formula, system, functional, remark, activation energy Ea with respect to the adsorbed reactant state [eV], relative TS energy (separated reactants = 0) [eV], energy barrier for the reverse reaction [eV], largest energy rise from any state to a later one on the reaction profile (overall barrier) [eV]
a-SiO2 with F at an areal density of 4.1 × 10¹⁴ cm⁻², "etch step (*O)2SiF2 + ClF3(g) → (*O)SiF3 + *OClF2 (ClF3 breaking the Si-O back bond), central Si with r(Si–F) = 1.56, 1.58 Å and r(Si–O) = 1.60, 1.61 Å before reaction, scissile bond 1.61 Å, A_cell = 1.45 nm²", r2SCAN+rVV10, "this method missed its lab check on barriers; a lower path may exist; one patch of a glass that a learned potential made; one site of one small amorphous model; the surface is metastable, as it has a lower form", 0.92, 0.37, 0.61, 0.92